{"formula": "Ag3TaTe4", "sg": "P-43m", "xc": "PBEsol", "atomic volume [A^3/atom]": 31.4}
{"formula": "InAl₂B₂N₅", "sg": "Imm2", "xc": "SCAN", "remark": "doubtful: it includes the strain energy of another functional's geometry", "ΔHf [eV atom⁻¹]": -0.91}
{"formula": "Ti₃Sn", "sg": "Pm3̄n", "xc": "mBEEF", "atomic volume [A^3/atom]": 17.6}
{"formula": "gold", "sg": "R3̄m", "xc": "HSE06", "DOS near EF (about ±0.2 eV) [states/eV per atom]": 0.240}
{"formula": "Mg₂AgZn₂Hg", "sg": "C2/m", "case": "+2.25% biaxial strain in the (001) plane, other dimensions held", "xc": "PET-OMat-S (machine-learned potential)", "energy relative to the unstrained structure [meV per atom]": 8.067, "mean in-plane stress σ∥ (positive = tensile) [GPa]": 2.837}
{"formula": "In2Ag2SnSb", "sg": "P4mm", "xc": "r²SCAN", "atomic volume [A^3/atom]": 24.2}
{"formula": "CdHg3SSe3", "sg": "Pm", "xc": "r²SCAN-L", "atomic volume [A^3/atom]": 29.2}
{"formula": "NbPd₄", "sg": "I4/m", "xc": "HSE06", "stiffness matrix element C33 [GPa]": 263.7, "stiffness matrix element C44 [GPa]": 104.4, "isotropic Poisson ratio (VRH)": 0.346, "polycrystalline P-wave velocity [km s⁻¹]": 5.092, "polycrystalline shear wave velocity [km s⁻¹]": 2.470, "ΘD (elastic) [K]": 334.0}
{"formula": "FrRb2Ag3As2", "sg": "R-3m", "xc": "PBEsol", "calculated minimum vertical band gap [eV]": 1.158}
{"formula": "Nb₅Si", "sg": "Cmmm", "xc": "PET-OMAD-S (machine-learned potential)", "atomic volume [A^3/atom]": 16.8}
{"formula": "K₂PdO₃", "sg": "C2/m", "xc": "PBEsol", "ΘD (elastic) [K]": 402.9}
{"formula": "BaPdO₃", "sg": "P6₃mc", "case": "-1.2% uniaxial strain along [11-20]", "xc": "r²SCAN", "remark": "without LO-TO splitting", "ω_max(Γ) [cm^-1]": 606}